Simulation summary

Within r2SCAN+rVV10, a free-standing (101) film of 8 cation layers cut from polar orthorhombic (Pca21) Hf0.5Zr0.5O2 (polar axis c, Hf and Zr in alternate planes, with 1 × (F⁻ added on the positive face and H⁺ added on the negative face) per 37 Å² cell) (remark: not checked against measurements; the bare film is only metastable; sensitive to the arrangement of H) is found to have an ionisation energy minus that of the adsorbate-free film (taken from the bulk valence band edge, mean of both sides) of -0.09 eV.